Computed values

PBEsol predicts that GaY$_2$BP$_4$ (space group Pm) has a density of states N(E) averaged over approximately E$_F$ ± 0.2 eV of 0.145 states/eV per atom.
optB86b-vdW predicts that LaMoN$_3$ (space group P4mm) has a density of states N(E) averaged over approximately E$_F$ ± 0.2 eV of 0.098 states/eV per atom.